First-principles data

r²SCAN+rVV10 run on Ge4SeS3 (P-1), As on Se's site, an ordered alloy finished: Bader charge of the As atom in charge state 0 = -0.50 e, Bader charge of the As atom in charge state -1 = -0.62 e
r2SCAN meta-GGA run on ordered Mg0.125Zn0.875Se (F-43m, cubic), As on the Zn site, ordered-alloy cell, site 4b, Se coordination number 4, mean interatomic distance to these Se atoms 2.47 Å finished: Bader charge of the As atom in charge state +2 = 0.65 e, Bader charge of the As atom in charge state +1 = 0.65 e, Bader charge of the As atom in charge state 0 = 0.43 e, Bader charge of the As atom in charge state -1 = 0.19 e
r²SCAN+rVV10 run on rocksalt PbSe (Fm-3m, cubic), As on the Se site finished: Bader charge of the As atom in charge state -1 = -1.00 e